Experimentally, CsBe2BO3F2 (R32) has a size of the birefringence of 0.0614 (single crystal, at 546 nm). We ran DFT-r2SCAN on CsBe2BO3F2 (#155) and found that its min. optical phonon freq. at Γ (imag. as negative) is 69.70 1/cm, its one-third of the trace of the high-frequency dielectric tensor is 2.237, its direction-averaged n(0) is 1.496 and its n_e − n_o is -0.058. When Pb2SeTe (#99) (+1% uniaxial strain along [001], other dimensions held) is calculated with DFT (LDA), the min. optical phonon freq. at Γ (imag. as negative) is -26.96 1/cm.